First-principles data

DFT-HSE06 run on HfZrO4 [Pc], Sr on Hf's site next to Ta on Hf's site, an ordered alloy (remark: some electrons of Sr_Hf–Ta_Hf(-5) may be the host's own; Sr_Hf–Ta_Hf(-5) may not be converged) finished: metastable transition level above valence band (-4/-5) = 5.35 eV, metastable transition level below conduction band (-4/-5) = 0.23 eV